First-principles data

Calculations on rutile-type magnesium hydride (pressurized to 3 GPa) with PET-OMAD-S (machine-learned potential) yield a wavenumber of the lowest-lying optical phonon at the Brillouin zone centre (negative if imaginary) of -134.6 cm-1.